Computed values

Task: estimate the r²SCAN with half a core hole result for an O atom (neighbours Ga at 1.88 Å (which has 4 O), Zn at 2.01 Å (4 O), Zn at 2.02 Å (4 O), Zn at 2.14 Å (4 O)) in InGaZnO₄ (amorphous, low density, 5.24 g/cm³) (pristine structure from quench run 8, 1 eV line broadening, absolute energy scale set by the measured peak of ZnO) (remark: such values missed their lab check; a learned potential made the glass).
Answer: O K-edge absorption onset at a cross section of 0.25 Mb 532.60 eV, E_centroid (O K-edge XAS, 528–548 eV) 538.83 eV, X-ray absorption peak energy E_p (O K edge, 1st of 2 peaks) 536.2 eV and energy position of oxygen K-edge XANES peak 2 of 2 544.8 eV